Simulation summary

r²SCAN predicts that intermetallic Ta6WFe (I4/mmm) has an average volume per atom of 16.9 Å³ per atom.